First-principles data

Within r2SCAN meta-GGA, TaCuSi (space group P4/nmm, No. 129) is found to have a magnetic moment of 0.00 μB per atom.
Within r2SCAN meta-GGA, Dy₂Fe₁₂As₇ (space group P-6, No. 174) (remark: 4f moments left out; the magnetic order is undecided) is found to have a magnetic moment of 0.00 μB per atom.
Within r²SCAN+U, MgMnTi₃O₈ (space group R3m, No. 160) is found to have a magnetic moment of 0.00 μB per atom.
CuTe₂ (space group Imm2, No. 44) was studied in DFT (PBEsol), where its magnetic moment equals 0.00 μB per atom.
Hf₄TiSnC₄ (space group P6₃mc, No. 186) was studied in r2SCAN meta-GGA, where its magnetic moment equals 0.00 μB per atom.
Within r²SCANh, HgZn₄Si₅As₁₀ (space group I-4, No. 82) is found to have a magnetic moment of 0.00 μB per atom.
Ti6Nb2CN7 (space group R-3m) was studied in r2SCAN meta-GGA, where its magnetic moment equals 0.00 μB per atom.
Within r²SCAN+rVV10, Sn3Te2Se (space group Cm) is found to have a magnetic moment of 0.00 μB per atom.
Within r²SCAN+rVV10, CsInBr₄ (space group Pnma, No. 62) is found to have a magnetic moment of 0.00 μB per atom.
Within r2SCAN meta-GGA, BaZn₂Sb₂ (space group P-3m1, No. 164) is found to have a magnetic moment of 0.00 μB per atom.
Within r2SCAN meta-GGA, TlMoO₄ (space group P-3, No. 147) is found to have a magnetic moment of 0.00 μB per atom.
Within r2SCAN meta-GGA, Na₂BiSbSe₄ (space group C2, No. 5) is found to have a magnetic moment of 0.00 μB per atom.
Cu₃Hg₂Ga₃Sn₄Se₁₆ (space group P-4, No. 81) was studied in r2SCAN meta-GGA, where its magnetic moment equals 0.00 μB per atom.
Mg3HgSb8 (space group C222) was studied in r²SCAN+rVV10, where its magnetic moment equals 0.00 μB per atom.
PdPtF₆ (space group R-3, No. 148) was studied in r2SCAN meta-GGA, where its magnetic moment equals 0.25 μB per atom. When it is measured, the saturation moment per atom is 0.212 μB (LiSbF6 type, 4.2 K, magnetization vs 1/H).
Within r2SCAN meta-GGA, OsAl2 (space group I4/mmm) is found to have a magnetic moment of 0.00 μB per atom.
SrSnSb₂ (space group I-42d, No. 122) was studied in r2SCAN meta-GGA, where its magnetic moment equals 0.00 μB per atom.
Within r2SCAN meta-GGA, Hf3TiRu4 (space group Im-3m) is found to have a magnetic moment of 0.00 μB per atom.
SrIr₂Sb₂ (space group P4/nmm, No. 129) was studied in r2SCAN meta-GGA (remark: the magnetic order is undecided), where its magnetic moment equals 0.05 μB per atom.
Within r²SCAN+rVV10, Zn₄Se₃S (space group P-43m, No. 215) is found to have a magnetic moment of 0.00 μB per atom.
Within HSEsol, BaYAlTiO₆ (space group Cm, No. 8) is found to have a magnetic moment of 0.00 μB per atom.
Within r2SCAN meta-GGA, Sc2MgB6 (space group P6/mmm) is found to have a magnetic moment of 0.00 μB per atom.
Within r2SCAN meta-GGA, TlCu₃Sc₂S₅ (space group Cmcm, No. 63) is found to have a magnetic moment of 0.00 μB per atom.
Within r2SCAN meta-GGA, TiW3Si8 (space group P4/mmm) is found to have a magnetic moment of 0.00 μB per atom.